Calculated properties

HfO2 (space group Pca21), interstitial C by hybrid DFT (HSE06) (remark: further charges may be stable) → transition level above valence band (0/-2) 3.75 eV, transition level below conduction band (0/-2) 2.33 eV
β-Si3N4 (space group P63/m), C on Si's site next to a vacancy of N by PBE0 (remark: C_Si–v_N can rearrange into a lower defect) → transition level above valence band (+3/+1) 1.17 eV, transition level above valence band (+1/0) 3.49 eV, transition level above valence band (0/-1) 4.05 eV, transition level above valence band (-1/-2) 4.31 eV
tetragonal In2NZr4 (space group I41/amd, #141), paired In-on-Zr and Zr-on-In antisites, charge: 0 by DFT (r2SCAN) → energy to exchange two nearby atoms 2.19 eV
LaBi2O4I (space group P4/mmm), (102) surface, ending in O over O and LaBi2I by DFT (r2SCAN) → surface energy 0.49 J/m2
rhombohedral Ag2Cl6Tc (space group R-3, #148) by r²SCAN+rVV10 → formation energy -0.91 eV/atom
wurtzite-stannite Ag2HgSe4Sn, Sr_Ag, under the most favorable growth conditions for the defect by r²SCAN+rVV10 with HSE06 band edges → formation energy with Fermi level at valence band top (charge +1) 0.56 eV, formation energy with Fermi level at valence band top (charge 0) 0.99 eV
rhombohedral CdInPSe (space group R3m, #160), (01-18) slab, terminated by CdInPSe over CdInPSe, from the bulk band edges by hybrid DFT (HSE06) → electron affinity 4.48 eV
alpha-OSn, K_Sn–Na_Sn by DFT (r2SCAN) → binding energy (positive if they attract) (K_Sn(-1) + Na_Sn(-1) → K_Sn–Na_Sn(-2)) -0.18 eV
Nb3Te0.25Bi0.75 (space group Pm-3n, #223), randomly mixed alloy by DFT (r2SCAN) → volume 18.9 Å³/atom
Zr6In2N (space group Fm-3m), (100) surface, ending in Zr2In2 over Zr4N by DFT (r2SCAN) → work function 3.55 eV
CaCu2O4 (space group I41/a), O vacancy by hybrid DFT (HSE06) (remark: further charges may be stable) → transition level above valence band (+2/+1) 0.02 eV, transition level below conduction band (+2/+1) 2.25 eV, transition level above valence band (+1/0) 2.12 eV, transition level below conduction band (+1/0) 0.15 eV
orthorhombic CaO4Sr3 (space group Cmmm, #65), O_i by hybrid DFT (HSE06) → transition level above valence band (0/-2) 3.08 eV, transition level below conduction band (0/-2) 1.73 eV